Formula & Symmetry & System & Method & Result \\
\hline
monoclinic AgNCO & P2$_1$/m, no. 11 & manganese atom occupying a silver lattice site, substituted fraction x = 1/8 & PBEsol+DMFT & maximum long-time d-shell magnetic moment in the paramagnetic phase 4.248 Bohr magnetons; maximum equal-time d-shell moment 4.318 Bohr magnetons \\
hexagonal chromium disilicide & - & copper atom occupying a silicon lattice site, substituted fraction x = 1/18 & PBEsol+DMFT & maximum long-time d-shell magnetic moment in the paramagnetic phase 0.277 Bohr magnetons; maximum equal-time d-shell moment 1.873 Bohr magnetons \\
VW2GeSi5 & Fmm2 & (010) surface, 6.8 Å film & PBEsol+DMFT & maximum long-time d-shell magnetic moment in the paramagnetic phase 0.324 Bohr magnetons; maximum equal-time d-shell moment 1.872 Bohr magnetons; quasiparticle mass enhancement 1.099 \\
trigonal Mo$_2$V$_2$S$_7$Te & P3m1, no. 156 & - & PBEsol+DMFT & maximum long-time d-shell magnetic moment in the paramagnetic phase 0.510 Bohr magnetons; maximum equal-time d-shell moment 1.822 Bohr magnetons \\
FeCo4Pd3Pt3Cu & Pm & - & PBEsol+DMFT & maximum long-time d-shell magnetic moment in the paramagnetic phase 2.803 Bohr magnetons; maximum equal-time d-shell moment 2.960 Bohr magnetons \\
Ti4Ni2O & Fd-3m & - & PBEsol+DMFT & maximum long-time d-shell magnetic moment in the paramagnetic phase 0.356 Bohr magnetons; maximum equal-time d-shell moment 1.658 Bohr magnetons \\
tetragonal LaRuAsO & P4/nmm, no. 129 & zirconium atom occupying a lanthanum lattice site, 12.5% Zr doping & PBEsol+DMFT & maximum long-time d-shell magnetic moment in the paramagnetic phase 0.061 Bohr magnetons; maximum equal-time d-shell moment 1.471 Bohr magnetons \\
cubic IrRhZnGa & F$\bar{4}$3m, no. 216 & palladium atom occupying an iridium lattice site, 25% Pd doping & PBEsol+DMFT & maximum long-time d-shell magnetic moment in the paramagnetic phase 0.044 Bohr magnetons; maximum equal-time d-shell moment 1.116 Bohr magnetons \\
cubic ZrCo$_2$Al & Fm$\bar{3}$m, no. 225 & - & PBEsol+DMFT & maximum long-time d-shell magnetic moment in the paramagnetic phase 0.387 Bohr magnetons; maximum equal-time d-shell moment 1.432 Bohr magnetons; quasiparticle mass enhancement 1.726 \\
monoclinic CaLa$_3$Fe$_4$O$_{12}$ & Pm, no. 6 & neutral oxygen vacancy (site 7 of 8), calculated in a cell of 40 atoms & PBEsol+DMFT & maximum long-time d-shell magnetic moment in the paramagnetic phase 4.618 Bohr magnetons; maximum equal-time d-shell moment 4.652 Bohr magnetons \\
Co2Al & Cmmm & (100) surface, 4.0 Å film & PBEsol+DMFT & maximum long-time d-shell magnetic moment in the paramagnetic phase 1.344 Bohr magnetons; maximum equal-time d-shell moment 1.783 Bohr magnetons; quasiparticle mass enhancement 2.845 \\
orthorhombic Ti$_4$AlN$_2$O & Amm2, no. 38 & - & PBEsol+DMFT & maximum long-time d-shell magnetic moment in the paramagnetic phase 0.158 Bohr magnetons; maximum equal-time d-shell moment 1.530 Bohr magnetons; quasiparticle mass enhancement 1.217 \\
rhombohedral Ti$_3$Cu$_3$S$_8$ & R$\bar{3}$m, no. 166 & - & PBEsol+DMFT & maximum long-time d-shell magnetic moment in the paramagnetic phase 0.045 Bohr magnetons; maximum equal-time d-shell moment 1.456 Bohr magnetons \\
tetragonal Fe$_8$Si(110) surface & I4/mmm, no. 139 & 10.3 Å slab & PBEsol+DMFT & maximum long-time d-shell magnetic moment in the paramagnetic phase 2.123 Bohr magnetons; maximum equal-time d-shell moment 2.526 Bohr magnetons \\
monoclinic MnCoFe$_6$Pt$_2$Ni$_6$ & Cm, no. 8 & - & PBEsol+DMFT & maximum long-time d-shell magnetic moment in the paramagnetic phase 3.257 Bohr magnetons; maximum equal-time d-shell moment 3.494 Bohr magnetons \\
tetragonal Fe$_2$CoRu$_5$Ga$_8$ & I4/mmm, no. 139 & - & PBEsol+DMFT & maximum long-time d-shell magnetic moment in the paramagnetic phase 1.593 Bohr magnetons; maximum equal-time d-shell moment 2.197 Bohr magnetons; quasiparticle mass enhancement 2.507 \\